Computed values

A-type La₂O₃, vacancy-Si pair (VO–SiLa), charge 0, spin 1/2, on the O site with 4 La at a mean 2.39 Å, about Cs symmetry, nucleus: La with 7 O at 2.33 to 2.77 Å, 3.85 Å from the atom with the most spin, mean of 2 alike; DFT-HSE06 (remark: hardly checked against measurements for such a metal; this charge is never the stable one; the orbital term is left out, and may be large; the isotropic part lacks core polarization); principal ¹³⁹La hyperfine value (smallest in size) 15.9 MHz; principal ¹³⁹La hyperfine value (middle in size) 16.8 MHz; principal ¹³⁹La hyperfine value (largest in size) 17.2 MHz